Computed values

1. titanium cobalt silicide TiCoSi [Pnma]: DFT-r2SCAN N(EF) 0.45 per eV per atom
2. Hf2Co3Si5 [Cmc21]: DFT-r2SCAN N(EF) 0.27 per eV per atom
3. intermetallic HfTiMnFe [P4mm]: DFT-r2SCAN N(EF) 1.02 per eV per atom
4. Cu6AgAu5 [Cmmm]: DFT-r2SCAN N(EF) 0.29 per eV per atom
5. intermetallic V₅Ni₄Pd [P4/mmm]: DFT-r2SCAN N(EF) 0.81 per eV per atom
6. yttrium cobalt arsenide YCo₆As₄ [P6̄m2]: DFT-r2SCAN N(EF) 0.41 per eV per atom
7. intermetallic Ba₈RhAu₂Ga [Cmmm]: DFT-r2SCAN N(EF) 0.82 per eV per atom
8. KAg2NpBr8 [P-1]: r2SCAN+U N(EF) 0.16 per eV per atom